First-principles data

Compound; Space group; System; Functional; Surface energy [J/m2]
Y2FeC4(110) surface; Ibam; Y termination above C; DFT-r2SCAN; 2.11
antifluorite K2PtCl6; Fm-3m; (110) surface, ending in 2 Cl over K2PtCl2; r²SCAN+rVV10; 0.23
FeCo6Al5(010) surface; Cmmm; Co2Al2 termination above FeCo2Al; DFT-r2SCAN; 2.12
InGaAlSb3(010) surface; Imm2; InGaAlSb3 termination above InGaAlSb3; r²SCAN+rVV10; 0.65
C24H26Cd2N4O10(-111) surface; P-1; H termination above 2 H; r²SCAN+rVV10; 0.27
Gd3Zn11; Immm; (001) surface, ending in Gd over 2 Zn; DFT-r2SCAN; 1.27
Fe3Co4Si(101) surface; I4/mmm; half a plane of Si termination above Co; DFT-r2SCAN; 2.77
La3AlTiS7(11-20) surface; P63; La termination above LaS2; DFT-r2SCAN; 0.74
Ni2Si3(0001) surface; P63/mmc; Si termination above Ni; DFT-r2SCAN; 1.81
Y2(SO4)3; R-3c; (0001) surface, ending in Y over 3 O; DFT-r2SCAN; 0.93
SrAg2BiF8; P-1; (12-2) surface, ending in SrAg2BiF8 over SrAg2BiF8; DFT-r2SCAN; 0.47
CaSn3; Pm-3m; (100) surface, ending in half a plane of Sn over CaSn; DFT-r2SCAN; 0.60